Calculated properties

crystal & case & functional & negative of the energy of occupied level 13 relative to vacuum, counted from the highest, degenerate levels grouped [eV] & negative of the energy of occupied level 14 relative to vacuum, counted from the highest, degenerate levels grouped [eV] & negative of the energy of occupied level 15 relative to vacuum, counted from the highest, degenerate levels grouped [eV] & negative of the energy of occupied level 16 relative to vacuum, counted from the highest, degenerate levels grouped [eV] \\
\hline
gaseous SiCl3(OAc) & name: (acetato)trichlorosilane & G0W0@ωB97X-D3(BJ)//ωB97X-D3(BJ) & 16.7 & 16.9 & 17.3 & 17.6 \\